## amorphous InGaZnO4 cooled from the melt at 3 K/ps, O atom (bonded to 2 Ga and 2 Zn; 2.72 Å from the defect) at an O vacancy holding one H (charge -1; as H on metal; the missing O was bonded to 2 In, 1 Ga and 1 Zn; nearest metals Zn at 1.7 Å, Ga at 1.7 Å, In at 2.0 Å, In at 2.3 Å and Zn at 3.2 Å)
HSE06 on r²SCAN geometries results
remark: such values missed their lab check; a learned potential made the glass; it may ionize in a larger cell; metals trap two of the electrons, and in HSE06 such forms are almost never as stable as charge +1
¹⁷O quadrupole coupling constant (C_Q): 3.54 MHz